InGaZnO4 (amorphous, low density, 5.53 g/cm³), O atom (bonded to 1 Ga and 2 Zn; 3.21 Å from the defect) at an O vacancy holding one H (charge -1; as H on metal; the missing O was bonded to 2 In and 1 Ga; nearest metals In at 1.9 Å, Ga at 1.9 Å, In at 2.1 Å, Zn at 3.9 Å and Zn at 3.9 Å) | r2SCAN meta-GGA (remark: not checked against measurements; a learned potential made the glass; metals trap two of the electrons, and in HSE06 such forms are almost never as stable as charge +1; without the cell's charged background, about 0.2 eV higher per unit of positive charge; with the core hole its sign may differ) | O 1s binding energy shift in the initial-state approximation, relative to the O mean in the pristine film: -0.53 eV | initial-state O 1s core-level shift (CLS) from the same atom's binding energy in the pristine structure: -0.03 eV